First-principles data

| Crystal | Space group | Functional | Remark | Volume [Å³/atom] |
|---|---|---|---|---|
| Cd$_{5}$Hg$_{7}$S$_{10}$Se$_{2}$ | Pm, #6 | PET-OMAD-S (machine-learned potential) | - | 26 |
| Rb$_{2}$ReCl$_{6}$ | Fm-3m, #225 | MACE-MPA-0+D3(BJ) (machine-learned potential) | not the ground state | 28 |
| Sr2IrNiGa4 | Pm | r²SCAN | - | 21 |
| Mn2Ru5RhGa4 | Cm | GGA-PBEsol | not the ground state | 13 |
| ordered NbSe$_{0.75}$S$_{1.25}$ | Cm, #8 | HSE06+D3(BJ) | - | 19 |
| ordered Zr$_{1.5}$Ti$_{0.5}$B | Cm, #8 | HISS | - | 16 |
| NiPd$_{3}$Au$_{2}$Zn$_{2}$ | Fmmm, #69 | SevenNet-l3i5 (machine-learned potential) | - | 15 |
| SiGe7 | Cm | PET-OMat-S (machine-learned potential) | - | 23 |